GGA-PBEsol gives AlAgGeO4 (space group I-4) ((001) plane strained biaxially by -2.4%) a me* of 0.79 m_e.
r²SCAN+rVV10 gives AlP2N3 (space group P-3m1) a calculated electronic band gap of 0.00 eV.
r²SCAN+rVV10 gives MnRe2O8 (space group P-3m1) (+0.5% biaxial strain in the (0001) plane) (remark: not the ground state) a volume of 15.7 Å3/atom.
GGA-PBEsol predicts that Al4CuIr3 (space group P2/m) (constrained to the Co3CuAl4 lattice) has a DOS within ~0.2 eV of EF of 0.301 states/eV per atom.
HSE predicts that ZnPb2F6 (space group I4/mmm) has a volume of 14.2 Å3/atom.
MACE-MPA-0 (machine-learned potential) predicts that Pd12Ag3Sn (space group P4/mmm) has a c44 of 66.15 GPa, a Voigt-Reuss-Hill Poisson ratio ν_VRH of 0.354, a polycrystalline longitudinal elastic wave velocity vl of 4.087 km s⁻¹, a polycrystalline transverse sound velocity of 1.944 km s⁻¹ and a θD from elastic constants of 257.3 K.
r²SCAN gives BiO2 (space group C2/c) ((100) plane strained biaxially by -3%) (remark: doubtful: two programs disagree under PBEsol) an elastic strain energy of 16.37 meV atom⁻¹.
PET-OMAD-S (machine-learned potential) gives CuCsBr2I (space group I4/mmm) (remark: doubtful: the cell is unstable against strain in DFT) a c11 of 35.87 GPa, a c12 of 5.86 GPa, a c13 of 2.54 GPa, a c33 of 26.38 GPa and a c44 of 5.23 GPa.
revTPSS gives CsMg2Pb2As3 (space group Pmmm) (on the lattice of CsMg2Cd2As3) a DOS within ~0.2 eV of EF of 0.165 states/eV per atom.
vdW-DF-cx gives InSc4MgC2 (space group P-6m2) a DOS within ~0.2 eV of EF of 0.705 states/eV per atom.
DFT-LDA gives ZrFeRhTl (space group F-43m) (remark: doubtful: it includes the strain energy of another functional's geometry) a formation energy of -0.19 eV per atom.
r²SCAN predicts that Ti6CuTeSe (space group P-6) has a volume of 16.7 Å3/atom.
PET-MAD-S 1.6+D3(BJ) (machine-learned potential) predicts that C6H8F4Hg2N2 (space group P-1) has a min. optical phonon freq. at Γ (imag. as negative) of 39.96 cm-1.
r²SCAN predicts that ZrV2MgO6 (space group R3) (AFM stacking of FM (10-10) layers) has a calculated electronic band gap of 0.75 eV.
In the lab, unstrained In2Te3 (α, F-43m) shows a band gap of 1.1 eV (298 K). rev-vdW-DF2 predicts that In2Te3 (space group Cmc21) (+1% biaxial strain in the (001) plane, other dimensions held) has a calculated electronic band gap of 0.00 eV.
r²SCAN+rVV10 gives MoCdF6 (space group R-3) ((0001) plane strained biaxially by -1.6%) a volume of 13.7 Å3/atom.